Simulation summary

TASK gives a (100)-oriented surface of In3P2As (Pmn21, #31) (film thickness 10.5 Å) an ionization potential of 5.30 eV.

r2SCAN+D3(BJ) predicts that a sheet of As2Se3 (P-3m1) (3 layers) has an ionization potential of 5.32 eV.

MVS predicts that a sheet of SiSbSe3 (R-3) (1 layer) has an ionization potential of 5.71 eV.

HSE06 hybrid DFT gives a (100)-oriented surface of K3OBr (P4/mbm, #127) (film thickness 7.3 Å) an ionization potential of 2.89 eV.

r2SCAN+SOC predicts that a sheet of TaGaOCl4 has an ionization potential of 7.20 eV.

r2SCAN meta-GGA predicts that a (101)-oriented surface of Ba3In2O4S2 (I4/mmm, #139) (film thickness 8.4 Å) has an ionization potential of 4.71 eV.

N12 predicts that a (010)-oriented surface of Cd4ZnTe5 (Cm, #8) (film thickness 6.8 Å) has an ionization potential of 5.02 eV.

DFT (PBEsol) gives the (100) surface of In5P2AsSb2 (Imm2) (4.4 Å film) an ionization potential of 5.10 eV.

DFT-LDA gives the (110) surface of GeTe2 (I-42d) (20.5 Å film) an ionization potential of 5.00 eV.

r2SCAN meta-GGA gives the (001) surface of GaNbO4 (P2/c) (12.4 Å film) an ionization potential of 7.14 eV.

r2SCAN meta-GGA gives the (0001) surface of AmCl3 (P63/m) (4.1 Å film) an ionization potential of 6.54 eV.

DFT-LDA gives a (100)-oriented surface of HfGeO4 (hafnium germanate) (P-421m, #113) (film thickness 11.6 Å) an ionization potential of 7.61 eV.

r2SCAN meta-GGA gives a (110)-oriented surface of Ra2Si (Fm-3m, #225) (film thickness 11.4 Å) an ionization potential of 2.36 eV.

SG4 predicts that the (010) surface of Cs2CaClI3 (Immm) (6.0 Å film) has an ionization potential of 5.66 eV.

TASK gives a (110)-oriented surface of Ba3ZnN2O (P4/mmm, #123) (film thickness 14.4 Å) an ionization potential of 1.88 eV.

r2SCAN+SOC gives a (110)-oriented surface of In2NAs (Pmc21, #26) (film thickness 10.1 Å) an ionization potential of 5.18 eV.

r2SCAN meta-GGA predicts that a (100)-oriented surface of Pb3Sn2Se2Te3 (C2/m, #12) (film thickness 12.7 Å) has an ionization potential of 4.37 eV.

DFT-LDA predicts that the (001) surface of Pb3S2Se (Immm) (12.7 Å film) has an ionization potential of 4.74 eV.

HSE06 hybrid DFT predicts that a (100)-oriented surface of InGa2As2Sb (Imm2, #44) (film thickness 4.2 Å) has an ionization potential of 5.44 eV.

optB88-vdW predicts that a (10-11)-oriented surface of Na2Li2PbSb2 (R-3m, #166) (film thickness 8.4 Å) has an ionization potential of 4.07 eV.

r2SCAN meta-GGA predicts that a (11-20) film of ZnAlPS (ca. 13 Å thick, in the ordered crystal's own setting) has an ionization potential of 6.05 eV.

HSE03 gives a (11-20)-oriented surface of In3AlSb4 (P3m1, #156) (film thickness 11.3 Å) an ionization potential of 5.00 eV.

TASK predicts that the V_Se^{0} defect (site 3 of 3) in a sheet of Hf2Pt2S3Se5 (simulation box of 36 atoms) (remark: doubtful) has an ionization potential of 5.83 eV.

DFT (PBEsol) gives a (010) film of Al5P3As2 (~8 Å thick ({110} of the parent cubic lattice)) an ionization potential of 5.62 eV.